potassium azide [No. 166] by PBEsol => static k value 5; vs expt.: KN3 (I4/mcm): static permittivity 6.9